Calculated properties

Crystal	Symmetry	Functional	Remark	Result
CaPdTe	#194	r²SCAN+SOC	The undoped crystal's own electrons and holes change the coefficient by 10 μV/K or more up to 10¹⁸ per cm³ at 300 K, up to 10¹⁹ at 600 K and up to 10²⁰ at 900 K, and the second set's often at heavier doping and lower temperature too. Those values hang on the gap, and on giving electrons and holes the same relaxation time. r2SCAN usually makes a gap too narrow. HSE06 gives these bands a gap of 0.14 eV	S (undoped, 300 K) -34 uV/K; S (undoped, 600 K) 29 uV/K; S (undoped, 900 K) 51 uV/K
BaCdFSb	#129	HSE06+SOC	-	intrinsic electrical conductivity divided by the relaxation time at 600 K 0.0097 ×10¹⁸ per Ω m s; intrinsic electrical conductivity divided by the relaxation time at 900 K 0.14 ×10¹⁸ per Ω m s
Hg2GeSe4	I-4	r²SCAN+rVV10	-	vib. free energy (50 K) 22 meV/atom; vib. free energy (100 K) 14 meV/atom; vib. free energy (200 K) -14 meV/atom; vib. free energy (298 K) -54 meV/atom; vib. free energy (600 K) -219 meV/atom; vib. free energy (1000 K) -498 meV/atom
RuOCl2	Immm	r²SCAN+rVV10	-	high-frequency edge of the phonon DOS 912 cm^-1; highest LO phonon frequency at Γ 838 cm^-1; arithmetic mean of the phonon frequencies 291 cm^-1; Debye temperature from the mean phonon frequency 559 K; widest gap in the phonon density of states 229 cm^-1; E_ZPE 54.2 meV/atom